At the DFT (r2SCAN) level, Ca2IrO4 (space group Pbca) shows an elastic constant (C11) of 140 GPa, an elastic constant (C12) of 137 GPa, an elastic constant (C13) of 122 GPa, an elastic constant (C22) of 181 GPa, an elastic constant (C23) of 135 GPa and an elastic constant (C33) of 257 GPa.